Simulation summary

With r²SCAN+rVV10, we obtain for a c-ZrO₂ (110) slab in vacuum (Fm-3m, 5 cation layers) (clean surface, symmetry-constrained) (remark: not checked against measurements) a bulk energy difference ΔE, parent phase minus monoclinic (P21/c) phase of 138.1 meV per cation.
Calculations on an unsupported 6-cation-layer Hf₀.₅Zr₀.₅O₂ (110) slab cleaved from the tetragonal P42/nmc phase (2 NH₃ adsorbed on each side of the slab per 26 Å² cell, Hf and Zr on alternating planes, indexed to a 3.6 × 3.6 × 5.2 Å bulk cell) with HSE06 on r²SCAN+rVV10 geometries (remark: not checked against measurements) yield a bulk energy difference ΔE, parent phase minus monoclinic (P21/c) phase of 124.8 meV per cation.
Calculations on a slab model of the orthorhombic Pca21 HfO₂ (001) surface (free-standing, 6 cation layers) ([001] polar axis, 1×2 in-plane cell, 3 F⁻ per 52 Å² cell added to the positive side, each paired with one F replacing O on the negative side) with one-shot HSE06 on r²SCAN+rVV10 orbitals and geometries (remark: not checked against measurements) yield a bulk energy difference ΔE, parent phase minus monoclinic (P21/c) phase of 71.9 meV per cation.